DFT results

| compound | case | functional | remark | result |
|---|---|---|---|---|
| amorphous Si3N4 with 4.3 NH2 and 4.3 NH per nm² | reaction N-H* + Ru(EtCp)2 → N-Ru(EtCp)* + EtCpH (Ru(EtCp)2 = bis(ethylcyclopentadienyl)ruthenium) at a full inhibitor layer of acetylacetone (enol) (bound by Hacac + NH2* → C5H7O2* + NH3; 3.4 per nm²), 1.16 nm² cell, gas at 10 Pa | transition-state theory on rev-vdW-DF2//r²SCAN+rVV10 | not checked against measurements; from a constrained structure, not a true saddle; its edge-sharing tetrahedra may be unusually reactive; one patch of a glass that a learned potential made; the final products' energy is unknown; the slab has a lower form; with estimated vibrations | log10 of the net rate per site in s⁻¹, ignoring competing reactions (150 °C) -69.6; log10 of the net rate per site in s⁻¹, ignoring competing reactions (250 °C) -56.6; log10 of the net rate per site in s⁻¹, ignoring competing reactions (350 °C) -47.7 |
| a-Al2O3 (7.2 OH/nm²) | reaction [C5H7O2]* + Mo(PhEt)2 → [C5H7O2]Mo(PhEt)* + PhEt (Mo(PhEt)2 = bis(ethylbenzene)molybdenum) at a full inhibitor layer of acetylacetone (enol) (bound by Hacac + OH* → C5H7O2* + H2O; 3.6 per nm²), 1.11 nm² supercell, gas pressure 10 Pa | transition-state theory on r²SCAN+rVV10 | not checked against measurements; crowded by its periodic images; from a constrained structure, not a true saddle; one patch of a glass that a learned potential made; the slab has a lower form; the top may be a constrained point on the way into the layer; the true top may be higher; with estimated vibrations | log10 of the net rate per site in s⁻¹, ignoring competing reactions (150 °C) -22.8; log10 of the net rate per site in s⁻¹, ignoring competing reactions (250 °C) -18.9; log10 of the net rate per site in s⁻¹, ignoring competing reactions (350 °C) -16.2 |
| a-HfO2 (6.7 OH/nm²) | reaction [C6H13S]* + Hf(NMe2)4 → NMe2* + [C6H13S]Hf(NMe2)3 (Hf(NMe2)4 = tetrakis(dimethylamido)hafnium) at a full inhibitor layer of hexanethiol (bound by HexSH + OH* → C6H13S* + H2O; 4.2 per nm²), 1.19 nm² supercell, gas pressure 10 Pa | transition-state theory on ωB97M-V//r²SCAN+rVV10 | not checked against measurements; from a constrained structure, not a true saddle; in the adsorbed product the ligand only bridges to the surface; one patch of a glass that a learned potential made; the constraint may raise the top; the products lie above the transition state; the separated products may be too high; with estimated vibrations | log10 of the net rate per site in s⁻¹, ignoring competing reactions (150 °C) -22.5; log10 of the net rate per site in s⁻¹, ignoring competing reactions (250 °C) -18.4; log10 of the net rate per site in s⁻¹, ignoring competing reactions (350 °C) -16.7 |
| SiO2(101) (α-cristobalite, 4.9 single SiOH/nm²) | reaction O-[C3H9Si]* + Ru(EtCp)2 → O-Ru(EtCp)* + [C3H9Si]EtCp (Ru(EtCp)2 = bis(ethylcyclopentadienyl)ruthenium) at a full inhibitor layer of (dimethylamino)trimethylsilane (bound by SiMe3(NMe2) + H* → SiC3H9* + C2H7N; 2.5 per nm²), 1.63 nm² supercell, gas pressure 10 Pa | transition-state theory on ωB97M-V//r²SCAN+rVV10 | not checked against measurements; from a constrained structure, not a true saddle; the final products' energy is unknown; with estimated vibrations | log10 of the net rate per site in s⁻¹, ignoring competing reactions (150 °C) -58.7; log10 of the net rate per site in s⁻¹, ignoring competing reactions (250 °C) -48.2; log10 of the net rate per site in s⁻¹, ignoring competing reactions (350 °C) -40.9 |
| a-TiO2 (4.1 OH/nm²) | reaction Mo(MeCp)(CO)2(NO) → Mo(CO)2(NO)* + MeCp* (Mo(MeCp)(CO)2(NO) = dicarbonyl(methylcyclopentadienyl)(nitrosyl)molybdenum), 1.46 nm² supercell, gas pressure 10 Pa | transition-state theory on optB88-vdW//r²SCAN+rVV10 | r2SCAN+rVV10 missed its lab check on sticking probabilities; a lower path may exist; one patch of a glass that a learned potential made; the product can fall back, so it assumes a further step that takes 1 s; the saddle may be that of another motion; with estimated vibrations | log10 of the net rate per site in s⁻¹, ignoring competing reactions (150 °C) -10.3; log10 of the net rate per site in s⁻¹, ignoring competing reactions (250 °C) -10.6; log10 of the net rate per site in s⁻¹, ignoring competing reactions (350 °C) -11.2; log10 of the net rate per site in s⁻¹, ignoring competing reactions (450 °C) -11.7 |
| pristine Ru(0001) | reaction [C2H3O2]* + HfI4 → I* + [C2H3O2]HfI3* at a full inhibitor layer of acetic acid (bound by AcOH → C2H3O2* + ½ H2; 7.6 per nm²), 1.57 nm² supercell, gas pressure 10 Pa | transition-state theory on optB88-vdW//r²SCAN+rVV10 | not checked against measurements; a chelated product may be lower; a product has no bond to the surface, and might desorb; with estimated vibrations | log10 of the net rate per site in s⁻¹, ignoring competing reactions (150 °C) -17.8; log10 of the net rate per site in s⁻¹, ignoring competing reactions (250 °C) -14.6; log10 of the net rate per site in s⁻¹, ignoring competing reactions (350 °C) -12.4 |
| pristine Mo(110) | reaction [C4H9S]* + Mo(C6H6)2 → [C4H9S]Mo(C6H6)* + C6H6 at a full inhibitor layer of butanethiol (bound by BuSH → C4H9S* + ½ H2; 5.9 per nm²), less one molecule per cell,, 1.54 nm² supercell, gas pressure 10 Pa | transition-state theory on optB88-vdW//r²SCAN+rVV10 | not checked against measurements; a structure isn't fully relaxed; from a constrained structure, not a true saddle; its electronic state is in doubt; the final products' energy is unknown; with estimated vibrations | log10 of the net rate per site in s⁻¹, ignoring competing reactions (150 °C) -53.5; log10 of the net rate per site in s⁻¹, ignoring competing reactions (250 °C) -43.5; log10 of the net rate per site in s⁻¹, ignoring competing reactions (350 °C) -36.6 |
| pristine W(110) | reaction [C6H13S]* + Mo(CO)6 → [C6H13S]Mo(CO)5* + CO at a full inhibitor layer of hexanethiol (bound by HexSH → C6H13S* + ½ H2; 6.1 per nm²), less one molecule per cell,, 1.48 nm² supercell, gas pressure 10 Pa | transition-state theory on optB88-vdW//r²SCAN+rVV10 | not checked against measurements; a lower path may exist; from a constrained structure, not a true saddle; other bonds change too; the reference layer relaxed to a lower form; the top may be a constrained point on the way into the layer; with estimated vibrations | log10 of the net rate per site in s⁻¹, ignoring competing reactions (150 °C) -34.3; log10 of the net rate per site in s⁻¹, ignoring competing reactions (250 °C) -27.9; log10 of the net rate per site in s⁻¹, ignoring competing reactions (350 °C) -23.5 |
| unpassivated, adsorbate-free p(2x2) Si(100) with asymmetric surface dimers | reaction AsH3 → AsH2* + H*, 1.18 nm² supercell, gas pressure 10 Pa | transition-state theory on rev-vdW-DF2//r²SCAN+rVV10 | this method missed its lab check on sticking probabilities; a by-product's leaving isn't counted; a lower path may exist | log10 of the net rate per site in s⁻¹, ignoring competing reactions (150 °C) 4.5; log10 of the net rate per site in s⁻¹, ignoring competing reactions (250 °C) 4.4; log10 of the net rate per site in s⁻¹, ignoring competing reactions (350 °C) 3.6; log10 of the net rate per site in s⁻¹, ignoring competing reactions (450 °C) 1.6 |
| bare TiN(100) | reaction RuCp2 → C10H9Ru* + H* (by C-H scission, on the surface's metal atoms; RuCp2 = bis(cyclopentadienyl)ruthenium) at a full inhibitor layer of pyridine (bound by pyridine → C5H4N* + ½ H2; 4.5 per nm²), 1.78 nm² cell, gas at 10 Pa | transition-state theory on r²SCAN+rVV10 | not checked against measurements; from a constrained structure, not a true saddle; other bonds change too; the final products' energy is unknown; with estimated vibrations | log10 of the net rate per site in s⁻¹, ignoring competing reactions (150 °C) -47.9; log10 of the net rate per site in s⁻¹, ignoring competing reactions (250 °C) -38.7; log10 of the net rate per site in s⁻¹, ignoring competing reactions (350 °C) -32.4 |
| bare Cu(111) | reaction Ta(NMe2)5 → Ta(NMe2)4* + NMe2* (Ta(NMe2)5 = pentakis(dimethylamido)tantalum) at a full inhibitor layer of butanethiol (bound by BuSH → C4H9S* + ½ H2; 6.1 per nm²), 1.48 nm² cell, gas at 10 Pa | transition-state theory on rev-vdW-DF2//r²SCAN+rVV10 | not checked against measurements; a higher saddle may lie on the way; a product has no bond to the surface, and might desorb; a surface atom is drawn up, over an unknown barrier; from a constrained structure, not a true saddle; the product can fall back, so it assumes a further step that takes 1 s; with estimated vibrations | log10 of the net rate per site in s⁻¹, ignoring competing reactions (150 °C) -40.8; log10 of the net rate per site in s⁻¹, ignoring competing reactions (250 °C) -35.9; log10 of the net rate per site in s⁻¹, ignoring competing reactions (350 °C) -32.5 |
| Cu2O(100) with 5.6 bridging OH per nm² (a model of copper's native oxide) | reaction O-H* + Hf(OtBu)4 → O-Hf(OtBu)3* + tBuOH (Hf(OtBu)4 = tetrakis(tert-butoxo)hafnium), 1.43 nm² cell, gas at 10 Pa | transition-state theory on optB88-vdW//r²SCAN+rVV10 | r2SCAN+rVV10 missed its lab check on sticking probabilities; crowded by its periodic images; includes a rearrangement of the surface | log10 of the net rate per site in s⁻¹, ignoring competing reactions (150 °C) 4.1; log10 of the net rate per site in s⁻¹, ignoring competing reactions (250 °C) 4.0; log10 of the net rate per site in s⁻¹, ignoring competing reactions (350 °C) 3.1; log10 of the net rate per site in s⁻¹, ignoring competing reactions (450 °C) 1.9 |
| amorphous Ta2O5 with 4.7 OH per nm² | reaction C5H13O2Si* + H* → C3H8 + C2H6O2Si* at a full inhibitor layer of trimethoxy(propyl)silane (bound by Si(nPr)(OMe)3 + H* → SiC5H13O2* + CH4O; 1.6 per nm²), 1.27 nm² cell | transition-state theory on optB88-vdW//r²SCAN+rVV10 | r2SCAN+rVV10 missed its lab check on layers' densities and losses; one patch of a glass that a learned potential made; the loss may only thin the layer; the slab has a lower form; with estimated vibrations | log10 of the net rate per site in s⁻¹, ignoring competing reactions (150 °C) -7.4; log10 of the net rate per site in s⁻¹, ignoring competing reactions (250 °C) -3.4; log10 of the net rate per site in s⁻¹, ignoring competing reactions (350 °C) -0.8; log10 of the net rate per site in s⁻¹, ignoring competing reactions (450 °C) 1.2 |